## ordered Mg0.5Hg0.5S [P-4m2, no. 115], (001) in-plane biaxial strain of -1%
DFT-PBE results
m_e*: 0.15 m0

## PbCdSe2 (lead cadmium selenide) [R-3m, no. 166]
revPBE results
m_e*: 0.20 m0

## ilmenite-type MgGeO3, P = 4 GPa
GLLB-SC results
m_e*: 0.42 m0

## HgZn2S3 (mercury zinc sulfide) [P3m1, no. 156]
DFT (LDA) results
m_e*: 0.09 m0

## cubic GaP, (001) in-plane biaxial strain of +0.5%
DFT (r2SCAN) results
m_e*: 0.33 m0
measured: GaP (F-43m): electron mass 0.254 m_e (n-type, cyclotron mass, B along [100], pulsed-field cyclotron resonance)

## Li3Sb (lithium antimonide) [Fm-3m, no. 225], +5.4% [001]/[110] shear strain
DFT (r2SCAN) results
remark: doubtful: differences from other cells or methods may come from unequal k-meshes, smearings or other settings
m_e*: 0.36 m0

## BeZnS2 (beryllium zinc sulfide) [P-4m2, no. 115], -0.5% [100] uniaxial strain
DFT (r2SCAN) results
m_e*: 0.41 m0

## half-Heusler NiScSb, P = 5 GPa
DFT (r2SCAN) results
m_e*: 0.78 m0

## MgCd2Se3 [I-4m2]
DFT (LDA) results
m_e*: 0.10 m0

## zinc blende CdTe, (001) in-plane biaxial strain of +2.4%
PW91 results
m_e*: 0.06 m0
measured: unstrained CdTe (cubic, F-43m): electron mass 0.096 m_e

## antifluorite Li2Se, (001) in-plane biaxial strain of +1%
GLLB-SC results
remark: doubtful
m_e*: 0.40 m0

## ordered Sc0.5In0.25Al0.25N [Cmmm, no. 65]
DFT (r2SCAN) results
remark: doubtful
m_e*: 0.34 m0

## rock salt CaO, +1.6% [111] uniaxial strain, lateral dimensions fixed
DFT-PBE results
m_e*: 0.59 m0
measured: unstrained CaO (phase not stated): electron mass 0.68 m_e (700 to 800 K, polaron, Hall mobility)

## BN [F-43m, no. 216], (110) in-plane biaxial strain of -2%
DFT-PBE results
m_e*: 0.38 m0

## MgO [Fm-3m], +3% shear strain between [001] and [110]
DFT-PBEsol results
m_e*: 0.34 m0

## CdS (cadmium sulfide) [P6_3mc, no. 186]
GLLB-SC results
m_e*: 0.17 m0
measured: CdS (phase not stated): electron mass 0.2 m_e (isotropic)

## ordered Cs0.5K0.5HF2 [I422, no. 97]
DFT (r2SCAN) results
m_e*: 0.54 m0

## ordered Cs0.25K0.75F [Pm-3m, no. 221]
WC results
m_e*: 0.51 m0

## vacancy-ordered double perovskite SnRb2Cl6
DFT-PBEsol results
m_e*: 0.47 m0

## ordered In0.5Al0.5N [Pmc2_1, no. 26], keeping the GaAlN2 lattice
r2SCAN+D3(BJ) results
m_e*: 0.27 m0

## TiSi3C4 [P-4m2, no. 115], (001) in-plane biaxial strain of +2%
DFT-PBE results
m_e*: 0.39 m0

## B2AsSb [R3m, no. 160], -1.5% [0001] uniaxial strain
DFT (LDA) results
m_e*: 0.30 m0

## wurtzite ZnO [P63mc], +2.25% biaxial strain in the (0001) plane
DFT-PBEsol results
m_e*: 0.14 m0
measured: unstrained ZnO (P63mc): electron mass 0.28 m_e (density-of-states)

## ceria (CeO2) [Fm-3m, no. 225], -2% [111] uniaxial strain
DFT-PBEsol results
remark: doubtful
m_e*: 3.19 m0